According to LDA, rock-salt VO (Fm-3m, #225) has a density of states within about 0.4 eV of the Fermi level of 0.821 states/eV per atom and a largest spin moment on one atom of 1.399 μB. At the PBE level, a two-dimensional (2D) nanosheet of CrSBr shows a largest spin moment on one atom of 2.921 μB. According to GW (G0W0 from PBE), InAl3N4 (P3m1) (at 8 GPa) has a theoretical band gap of 2.72 eV. According to PET-OMAD-S+D3(BJ) (machine-learned potential), a two-dimensional (2D) nanosheet of WMoSe3Te (uniaxial ΔL/L0 = -0.75% along the in-plane direction orthogonal to a shortest lattice vector) has an energy relative to the unstrained cell of 0.589 meV/atom and a uniaxial stress, positive in tension of -0.816 N/m. According to WC, orthorhombic Ni2GeSi (Pmm2, #25) (under uniaxial strain of -1% in the [100] direction) has a volume of 12.2 Å³/atom. According to PBE, orthorhombic Ni4AlSi3 (Pmc21, #26) has a lattice constant a of 3.707 Å, a lattice constant b of 11.04 Å and a lattice constant c of 4.863 Å. At the PBE level, orthorhombic TlTaO4 (Cmc21, #36) (ε_biax = -1.6% in the (001) plane) shows a volume of 14.0 Å³/atom. At the r2SCAN level, monoclinic TaWC2 (C2/m, #12) (applied [001]–[010] shear of +4.5%) shows a mean distance to the nearest neighbour of 2.156 Å, a shortest distance from C to its first shell of neighbours of 2.100 Å and a longest distance from C to its first shell of neighbours of 2.318 Å.